LDA on r2SCAN+rVV10 geometries gives a ferroelectric o-phase (Pca21) Hf₀.₅Zr₀.₅O₂ (001) layer between two grounded Mo (110) contacts (8 cation planes thick, ordered alloy, bcc Mo strained to fit the film, abrupt single-domain model, polarization counted from cubic fluorite, with 1 O removed for each outermost cation at its top interface, polarized away from the top interface) (remark: not checked against measurements; includes any change in the interface's reconstruction) an uncorrected ΔE_red (stoichiometric → reduced interface, vs. O₂ at 0 K) of 4.79 eV per O removed.

RPBE on r2SCAN+rVV10 geometries predicts that a ferroelectric o-phase (Pca21) Hf₀.₅Zr₀.₅O₂ (111) layer between two grounded Ru (0001) contacts (6 cation planes thick, ordered alloy, hcp Ru strained to fit the film, abrupt single-domain model, polarization counted from cubic fluorite, with 1/2 O removed for each outermost cation at its top interface, polarized away from the top interface) (remark: not checked against measurements; includes any change in the interface's reconstruction) has an uncorrected ΔE_red (stoichiometric → reduced interface, vs. O₂ at 0 K) of 3.31 eV per O removed.